Computed values

* (0001)-oriented β-Si$_3$N$_4$ with surface concentrations of 6.0 × 10¹⁴ NH$_2$/cm² and 6.0 × 10¹⁴ NH/cm², surface N atom (bonded to H and Si, and to Ti of the adsorbate; accepting an H bond from N; 0.1 Å above the adsorbate-free surface's top heavy atom) beside intact adsorbed TiI4, coverage 0.67 per nm²: r2SCAN ΔSCF on r2SCAN+rVV10 geometries (remark: its lab check passed, but had no case like this; a bond of the surface opens) core-level N 1s binding energy (from the vacuum level of the adsorbate-free surface, calibrated to one measured line) 400.85 eV, core-level N 1s binding-energy shift (relative to the substrate's own line) 0.43 eV, initial-state part of the N 1s shift (relative to the substrate's own line) 0.76 eV, final-state (screening) part of the N 1s shift (relative to the substrate's own line) -0.33 eV